Computed values

| Compound | Symmetry | Case | Functional | Remark | Enthalpy of formation [eV/atom] | experiment |
|---|---|---|---|---|---|---|
| tin lead oxide (SnPb<sub>3</sub>O<sub>4</sub>) | I4mm | - | r2SCAN+rVV10 | - | -1.41 | - |
| Cd6Hg2SeSTe6 | R3m, rhombohedral | - | PET-MAD-S 1.6 (machine-learned potential) | - | -0.51 | - |
| HfN | P63/mmc | - | DFT (PBEsol) | - | -1.95 | HfN (B1, Fm-3m): formation enthalpy -88.2 kcal/mol (298 K) |
| BiSb<sub>3</sub>SeTe<sub>5</sub> | Cm | - | PET-OMat-S (machine-learned potential) | - | -0.17 | - |
| ordered GaSb<sub>0.75</sub>P<sub>0.25</sub> | P-43m | - | PET-OMat-S (machine-learned potential) | - | -0.17 | - |
| WMoP2I2 | Pmc21 | - | rev-vdW-DF2 | - | -0.07 | - |
| Cs<sub>3</sub>Rb<sub>3</sub>Cl<sub>3</sub>IBr<sub>2</sub> | Cmm2 | - | PET-OMAD-S (machine-learned potential) | - | -1.85 | - |
| Ag<sub>2</sub>Cu<sub>3</sub>NiSn<sub>2</sub> intermetallic | Amm2 | - | PET-OMat-S (machine-learned potential) | - | 0.04 | - |
| MgPb4SnSe6 | P2/m | - | DFT-LDA | - | -0.67 | - |
| iridium bromide (IrBr<sub>3</sub>) | C2/m | - | DFT-LDA | doubtful: it includes the strain energy of another functional's geometry | -0.61 | formation enthalpy -33.1 kcal/mol (298 K) |
| AlNbN2Br2 | Pm | sheet, 1 layer | PBE+D3(BJ) | - | -0.86 | - |
| B1 MgS | - | - | DFT (PBE) | - | -1.43 | formation enthalpy -346 kJ/mol (298.15 K) |
| CaCu5-type SrCu<sub>5</sub> | - | - | PET-OMAD-S (machine-learned potential) | - | -0.04 | - |
| In<sub>4</sub>AlP<sub>4</sub>As | Cm | - | PET-OMat-S+D3(BJ) (machine-learned potential) | - | -0.25 | - |
| Sn<sub>3</sub>Ge<sub>5</sub>S<sub>3</sub>Se<sub>5</sub> | Pm | ultrathin sheet, 1 monolayer | DFT (r2SCAN) | doubtful: it includes the strain energy of another functional's geometry | -0.26 | - |
| LiMg2 | R32 | - | DFT-LDA | doubtful: it includes the strain energy of another functional's geometry | -0.02 | - |
| Hf<sub>3</sub>Zr<sub>5</sub>C<sub>2</sub>N<sub>6</sub> | Pm | - | DFT (PBEsol) | - | -1.74 | - |
| WSn2 | P6222 | - | r2SCAN+rVV10 | doubtful: it includes the strain energy of another functional's geometry | 0.50 | - |
| YCo<sub>3</sub>Ni<sub>2</sub> intermetallic | Cmmm | - | DFT (PBE) | doubtful: it includes the strain energy of another functional's geometry | -0.15 | - |
| CuInP<sub>2</sub>Se<sub>6</sub> | P-31c | ultrathin sheet, 1 monolayer | PBE+D3(BJ) | - | -0.11 | - |
| niobium tungsten carbide (NbWC<sub>2</sub>) | P4/mmm | - | DFT (PBEsol) | - | -0.23 | - |
| hafnium molybdenum phosphide (HfMoP<sub>2</sub>) | Imm2 | - | PET-MAD-S 1.6 (machine-learned potential) | - | -1.00 | - |
| beta-CsCl | - | - | PET-MAD-S 1.6 (machine-learned potential) | - | -2.26 | CsCl (Pm-3m): formation enthalpy -433 kJ/mol (298 K) |
| In<sub>4</sub>AlGaP<sub>4</sub>As<sub>2</sub> | C222 | - | DFT (PBEsol) | - | -0.26 | - |
| titanium vanadium tungsten nitride (Ti<sub>2</sub>VW<sub>3</sub>N<sub>6</sub>) | Imm2 | - | DFT (PBE) | - | -0.96 | - |
| InGa<sub>2</sub>As<sub>2</sub>Sb | P3m1 | - | DFT (r2SCAN) | - | -0.27 | - |
| HfZr<sub>7</sub>C<sub>2</sub>N<sub>6</sub> | Pm | - | DFT (r2SCAN) | - | -1.79 | - |
| In2Al2Se3Te3 | Pm | - | PBE+D3(BJ) | - | -0.44 | - |
| K<sub>2</sub>TeO<sub>3</sub> | P-3 | - | DFT-LDA | doubtful: it includes the strain energy of another functional's geometry | -1.76 | - |
| altaite (PbTe) | - | - | SevenNet-0 (machine-learned potential) | - | -0.44 | formation enthalpy -69.45 kJ/mol (298 K) |
| palladium nickel germanide (PdNiGe) | Amm2 | - | DFT (PBE) | - | -0.39 | - |
| titanium tantalum niobium boride (Ti<sub>2</sub>TaNbB<sub>8</sub>) | Pmmm | - | DFT (PBEsol) | - | -0.96 | - |